Al_6 cluster on α-cristobalite SiO2(101) (2.4 OSiMe3/nm², 2.4 OH/nm²), lowest-lying isomer found, unreacted with the support by DFT-PBEsol (remark: the same calculation in r2SCAN+rVV10 missed its lab check; may include a change of the surface itself; an atom lies within the surface; includes the cost of raising sunken adatoms to the surface; rests on an intact structure that is metastable against reacting with the surface) => average adatom–adatom binding energy per atom of the cluster, isolated-adatom reference (positive = attractive) 1.48 eV, energy to remove one atom from the cluster as an isolated adatom 2.43 eV
a 3-atom Rh cluster on bare RuO2(110), lowest form found, unreacted with the surface by r2SCAN+rVV10 (remark: this method missed its lab check; the intact adatom is only metastable; the slab's magnetism may be an artefact; its magnetic state differs between methods) => average adatom–adatom binding energy per atom of the cluster, isolated-adatom reference (positive = attractive) 0.85 eV, energy to remove one atom from the cluster as an isolated adatom 1.61 eV
Pd2 cluster on freestanding monolayer MoS2 with one in 16 top S atoms missing, lowest-lying isomer found, unreacted with the support by DFT-PBEsol (remark: the same calculation in r2SCAN+rVV10 missed its lab check; each separated part has a vacancy of its own; the flat form isn't level) => average adatom–adatom binding energy per atom of the cluster, isolated-adatom reference (positive = attractive) -0.87 eV, energy to remove one atom from the cluster as an isolated adatom -1.74 eV
Pt_5 cluster supported on a MoSe2 monolayer, lowest-lying isomer found, unreacted with the support by rev-vdW-DF2 (remark: the same calculation in r2SCAN+rVV10 missed its lab check) => average adatom–adatom binding energy per atom of the cluster, isolated-adatom reference (positive = attractive) 0.93 eV, energy to remove one atom from the cluster as an isolated adatom 1.21 eV, per-atom energy with the bulk metal as zero 2.04 eV, fragmentation energy, N → 3 + 2 atoms, both fragments adsorbed 2.63 eV
Nb_2/1T-HfS2 (monolayer), lowest-lying isomer found, unreacted with the support by HSE06+D3(BJ)//r2SCAN+rVV10 (remark: the same calculation in r2SCAN+rVV10 missed its lab check) => average adatom–adatom binding energy per atom of the cluster, isolated-adatom reference (positive = attractive) -0.04 eV, energy to remove one atom from the cluster as an isolated adatom -0.09 eV, Eb/n relative to isolated gas-phase atoms (positive = bound) 4.63 eV
clean W-terminated WC(0001) surface with an adsorbed Re_3 cluster, lowest-lying isomer found, unreacted with the support by DFT-PBEsol (remark: the same calculation in r2SCAN+rVV10 missed its lab check) => average adatom–adatom binding energy per atom of the cluster, isolated-adatom reference (positive = attractive) 0.21 eV, energy to remove one atom from the cluster as an isolated adatom 0.64 eV, per-atom energy with the bulk metal as zero 1.50 eV, Eb/n relative to isolated gas-phase atoms (positive = bound) 7.28 eV
Ru_3/(2×1)-O/W(110) (θ_O = 0.5 ML, O at 3-fold hollow sites), lowest-energy configuration found, surface reaction allowed by RPBE (remark: the same calculation in r2SCAN+rVV10 missed its lab check; may include a change of the surface itself; it reacts with the surface, and a lower structure may well be missing) => average adatom–adatom binding energy per atom of the cluster, isolated-adatom reference (positive = attractive) 0.13 eV
adsorbed Pd cluster of size n = 2 on Ir(111), lowest-lying isomer found, unreacted with the support by RPBE (remark: the same calculation in r2SCAN+rVV10 missed its lab check) => average adatom–adatom binding energy per atom of the cluster, isolated-adatom reference (positive = attractive) 0.05 eV, energy to remove one atom from the cluster as an isolated adatom 0.10 eV, Eb/n relative to isolated gas-phase atoms (positive = bound) 2.99 eV
Rh 3-atom cluster on dimerized Ge(100)-(2×1) carrying a single H on every dimer atom, lowest-energy configuration found, surface reaction allowed by rev-vdW-DF2 (remark: the same calculation in r2SCAN+rVV10 missed its lab check; an atom lies within the surface; includes the cost of raising sunken adatoms to the surface; it reacts with the surface, and a lower structure may well be missing) => average adatom–adatom binding energy per atom of the cluster, isolated-adatom reference (positive = attractive) 0.96 eV
a 2-atom Ti cluster on bare RuAl(110), lowest form found, unreacted with the surface by RPBE (remark: the same calculation in r2SCAN+rVV10 missed its lab check) => average adatom–adatom binding energy per atom of the cluster, isolated-adatom reference (positive = attractive) -0.11 eV, energy to remove one atom from the cluster as an isolated adatom -0.22 eV, per-atom energy with the bulk metal as zero -0.44 eV, Eb/n relative to isolated gas-phase atoms (positive = bound) 5.26 eV
a 6-atom Ti cluster on Ag(111), lowest form found, unreacted with the surface by RPBE (remark: the same calculation in r2SCAN+rVV10 missed its lab check; rests on an intact structure that is metastable against reacting with the surface) => average adatom–adatom binding energy per atom of the cluster, isolated-adatom reference (positive = attractive) 1.32 eV, energy to remove one atom from the cluster as an isolated adatom 1.71 eV, per-atom energy with the bulk metal as zero 1.35 eV, Eb/n relative to isolated gas-phase atoms (positive = bound) 3.47 eV, fragmentation energy, N → 4 + 2 atoms, both fragments adsorbed 2.30 eV, fragmentation energy, N → 3 + 3 atoms, both fragments adsorbed 1.81 eV
Mg_5/β-Si3N4(10-10), NH2 density 4.5 nm⁻², NH density 4.5 nm⁻², lowest-lying isomer found, unreacted with the support by rev-vdW-DF2 (remark: the same calculation in r2SCAN+rVV10 missed its lab check) => average adatom–adatom binding energy per atom of the cluster, isolated-adatom reference (positive = attractive) 0.37 eV, per-atom energy with the bulk metal as zero 0.73 eV, Eb/n relative to isolated gas-phase atoms (positive = bound) 0.64 eV, fragmentation energy, N → 3 + 2 atoms, both fragments adsorbed 0.89 eV
adsorbed Bi cluster of size n = 3 on Co(0001), lowest-lying isomer found, unreacted with the support by r2SCAN+rVV10 (remark: this method missed its lab check; a larger cell may hold a lower, longer shape) => average adatom–adatom binding energy per atom of the cluster, isolated-adatom reference (positive = attractive) 0.06 eV, energy to remove one atom from the cluster as an isolated adatom 0.11 eV
a 2-atom W cluster on Si(100)-(2×1), with one Cl on each dimer atom, lowest form found, including any reaction with the surface by rev-vdW-DF2 (remark: the same calculation in r2SCAN+rVV10 missed its lab check; an atom lies within the surface; includes the cost of raising sunken adatoms to the surface; it reacts with the surface, and a lower structure may well be missing) => average adatom–adatom binding energy per atom of the cluster, isolated-adatom reference (positive = attractive) 0.94 eV
a 5-atom Fe cluster on monolayer MoTe2, lowest form found, unreacted with the surface by r2SCAN+rVV10 (remark: this method missed its lab check; an atom lies within the surface; includes the cost of raising sunken adatoms to the surface) => average adatom–adatom binding energy per atom of the cluster, isolated-adatom reference (positive = attractive) -0.76 eV
Nb_4 cluster supported on a WS2 monolayer, lowest-lying isomer found, unreacted with the support by HSE06+D3(BJ)//r2SCAN+rVV10 (remark: the same calculation in r2SCAN+rVV10 missed its lab check; the intact adatom is only metastable) => average adatom–adatom binding energy per atom of the cluster, isolated-adatom reference (positive = attractive) 1.88 eV
a 2-atom Fe cluster on Ti(0001), lowest form found, unreacted with the surface by RPBE (remark: the same calculation in r2SCAN+rVV10 missed its lab check; the slab's magnetism may be an artefact; its magnetic state differs between methods) => average adatom–adatom binding energy per atom of the cluster, isolated-adatom reference (positive = attractive) 0.06 eV, energy to remove one atom from the cluster as an isolated adatom 0.12 eV, per-atom energy with the bulk metal as zero 0.35 eV, Eb/n relative to isolated gas-phase atoms (positive = bound) 3.92 eV
a 6-atom Zn cluster on bare θ-TaN(0001), ending in Ta, lowest form found, unreacted with the surface by r2SCAN+rVV10 (remark: this method missed its lab check; a larger cell may hold a lower, longer shape; the program warned about an electronic state; the slab's magnetism may be an artefact) => average adatom–adatom binding energy per atom of the cluster, isolated-adatom reference (positive = attractive) 0.00 eV, energy to remove one atom from the cluster as an isolated adatom 0.05 eV, per-atom energy with the bulk metal as zero -0.58 eV, Eb/n relative to isolated gas-phase atoms (positive = bound) 2.27 eV, fragmentation energy, N → 4 + 2 atoms, both fragments adsorbed 0.30 eV, fragmentation energy, N → 3 + 3 atoms, both fragments adsorbed 0.18 eV
Fe_3 cluster on the bare CoSi2(111) surface, Si-Co-Si trilayer termination, lowest-lying isomer found, unreacted with the support by r2SCAN+rVV10 (remark: this method missed its lab check; the flat form isn't level) => average adatom–adatom binding energy per atom of the cluster, isolated-adatom reference (positive = attractive) -0.68 eV, energy to remove one atom from the cluster as an isolated adatom -0.32 eV, per-atom energy with the bulk metal as zero 0.02 eV, Eb/n relative to isolated gas-phase atoms (positive = bound) 4.87 eV
a 6-atom Mg cluster on bare InP(110), lowest form found, unreacted with the surface by r2SCAN+rVV10 (remark: this method missed its lab check; the intact adatom is only metastable; a larger cell may hold a lower, longer shape; the flat form isn't level) => average adatom–adatom binding energy per atom of the cluster, isolated-adatom reference (positive = attractive) -0.01 eV, energy to remove one atom from the cluster as an isolated adatom 0.13 eV
adsorbed Bi cluster of size n = 2 on Pt(111), lowest-lying isomer found, unreacted with the support by DFT-PBEsol (remark: the same calculation in r2SCAN+rVV10 missed its lab check) => average adatom–adatom binding energy per atom of the cluster, isolated-adatom reference (positive = attractive) -0.20 eV, energy to remove one atom from the cluster as an isolated adatom -0.40 eV, Eb/n relative to isolated gas-phase atoms (positive = bound) 4.59 eV
cluster of 4 Bi atoms on the bare GaN(10-10) surface, lowest-lying isomer found, unreacted with the support by r2SCAN+rVV10 (remark: this method missed its lab check) => average adatom–adatom binding energy per atom of the cluster, isolated-adatom reference (positive = attractive) 0.85 eV, energy to remove one atom from the cluster as an isolated adatom 1.66 eV, Eb/n relative to isolated gas-phase atoms (positive = bound) 2.95 eV, fragmentation energy, N → 2 + 2 atoms, both fragments adsorbed 0.79 eV
Al_n (n = 5) on bare rutile-phase TiO2(110), lowest-lying isomer found, unreacted with the support by DFT-PBEsol (remark: the same calculation in r2SCAN+rVV10 missed its lab check; an atom lies within the surface; the lowest form lies wholly beneath the top layer; the intact adatom is only metastable; the program warned about an electronic state; depends on the slab's thickness) => average adatom–adatom binding energy per atom of the cluster, isolated-adatom reference (positive = attractive) -0.66 eV, energy to remove one atom from the cluster as an isolated adatom -1.06 eV
cluster of 5 Fe atoms on the bare TiC(100) surface, lowest-lying isomer found, unreacted with the support by r2SCAN+rVV10 (remark: this method missed its lab check) => average adatom–adatom binding energy per atom of the cluster, isolated-adatom reference (positive = attractive) 0.79 eV, energy to remove one atom from the cluster as an isolated adatom 0.76 eV, per-atom energy with the bulk metal as zero 1.05 eV, Eb/n relative to isolated gas-phase atoms (positive = bound) 3.84 eV, fragmentation energy, N → 3 + 2 atoms, both fragments adsorbed 1.64 eV